TaFCl3⁻(g) → TaCl3⁻(g) + F(g) by ωB97M-V//ωB97X-D3(BJ) (remark: not checked against measurements; spin-contaminated; a ground state's spin is unsure) -> D(0 K) 6.51 eV
gas-phase dissociation GeH2(NCMe)⁻ (in loosely held pieces) → GeH(NCMe) + H⁻, NCMe: acetonitrile by ωB97M-V//ωB97X-D3(BJ) (remark: not checked against measurements) -> D(0 K) 3.03 eV
gas-phase dissociation CuCp(OH2)⁺ (rearranged) → Cu(OH2)⁺ + Cp by ωB97M-V//ωB97X-D3(BJ) (remark: not checked against measurements) -> D(0 K) 2.32 eV
MoClI⁺ + Cl dissociation pathway of isolated MoCl2I⁺ by ωB97M-V//ωB97X-D3(BJ) (remark: not checked against measurements) -> D(0 K) 3.53 eV
the gas-phase dissociation Nb(NtBu)Br2⁺ → Nb(NtBu)Br + Br⁺ by ωB97M-V//ωB97X-D3(BJ) (remark: not checked against measurements) -> D(0 K) 8.35 eV
gas-phase dissociation AlMe(nBu)⁺ → Al(nBu)⁺ + CH3 by ωB97M-V//ωB97X-D3(BJ) (remark: not checked against measurements) -> D(0 K) 3.51 eV
F⁻ formation from gas-phase GaHF⁻ by neutral loss of GaH by ωB97M-V//ωB97X-D3(BJ) (remark: not checked against measurements) -> D(0 K) 2.36 eV
WCl5 + NH2⁺ product channel in the gas-phase dissociation of WCl5(NH2)⁺ by ωB97M-V//ωB97X-D3(BJ) (remark: not checked against measurements) -> D(0 K) 3.74 eV
gas-phase dissociation AlH2(OSiH3)⁺ → AlH2 + SiH3O⁺ (rearranged) by ωB97M-V//ωB97X-D3(BJ) (remark: not checked against measurements) -> D(0 K) 1.66 eV
gas-phase dissociation Hnacnac⁺ → CH3NHCCHC(CH3)NCH3 + CH3⁺, parent molecule: N,N'-dimethyl-2,4-pentanediimine (enamine) by ωB97M-V//ωB97X-D3(BJ) (remark: not checked against measurements) -> D(0 K) 7.19 eV
the gas-phase dissociation IrO(OH)2⁻ → Ir(OH)2⁻ + O by ωB97M-V//ωB97X-D3(BJ) (remark: not checked against measurements; a ground state's spin is unsure) -> D(0 K) 4.57 eV
Cl⁻ formation from gas-phase LaCl3(PH3)⁻ by neutral loss of LaCl2(PH3) by ωB97M-V//ωB97X-D3(BJ) (remark: not checked against measurements) -> D(0 K) 2.90 eV
MoCl(NH2)⁻(g) → Mo(NH2)⁻(g) + Cl(g) by ωB97M-V//ωB97X-D3(BJ) (remark: not checked against measurements; a ground state's spin is unsure) -> D(0 K) 4.97 eV
the gas-phase dissociation GaCl2(NC4H8)⁺ → GaCl(NC4H8)⁺ + Cl, ligand: pyrrolidino by ωB97M-V//ωB97X-D3(BJ) (remark: not checked against measurements) -> D(0 K) 3.35 eV
gas-phase dissociation disilazane⁺ → SiH3NHSiH2 + H⁺ by ωB97M-V//ωB97X-D3(BJ) (remark: not checked against measurements) -> D(0 K) 8.09 eV
gas-phase dissociation SiMe(NH2)⁺ → Si(NH2) + CH3⁺ by ωB97M-V//ωB97X-D3(BJ) (remark: not checked against measurements) -> D(0 K) 4.98 eV
the gas-phase dissociation BCl3(NMe3)⁺ (in loosely held pieces) → BCl3 + NMe3⁺ by ωB97M-V//ωB97X-D3(BJ) (remark: not checked against measurements) -> D(0 K) 0.25 eV
IrCl2⁺ + F dissociation pathway of isolated IrFCl2⁺ by ωB97M-V//ωB97X-D3(BJ) (remark: not checked against measurements; a ground state's spin is unsure) -> D(0 K) 3.26 eV
WFCl4⁺ + F dissociation pathway of isolated WF2Cl4⁺ by ωB97M-V//ωB97X-D3(BJ) (remark: not checked against measurements) -> D(0 K) 2.15 eV
gas-phase dissociation GaH2Me⁺ → GaHMe + H⁺ by ωB97M-V//ωB97X-D3(BJ) (remark: not checked against measurements) -> D(0 K) 7.55 eV
CF3 + HCO⁺ product channel in the gas-phase dissociation of CF3CHO⁺, parent molecule: trifluoroacetaldehyde by ωB97M-V//ωB97X-D3(BJ) (remark: not checked against measurements) -> D(0 K) 0.73 eV
the gas-phase dissociation BMe2(OSiMe3)⁺ → BMe(OSiMe3)⁺ + CH3 by ωB97M-V//ωB97X-D3(BJ) (remark: not checked against measurements) -> D(0 K) 0.27 eV
the gas-phase dissociation Ru(CO)3(N2)⁺ → Ru(CO)3 + N2⁺ by ωB97M-V//ωB97X-D3(BJ) (remark: not checked against measurements; unsure, as CCSD(T) disagrees) -> D(0 K) 9.75 eV
the gas-phase dissociation RuF3(OH)⁺ → RuF2(OH) + F⁺ by ωB97M-V//ωB97X-D3(BJ) (remark: not checked against measurements) -> D(0 K) 10.20 eV